DFT results

Q: What does PET-OMat-S (machine-learned potential) give for the (0001) surface of Ba3Sr3Ca [P63/m] (6.9 Å film)?
A: The surface energy is 0.23 J/m2.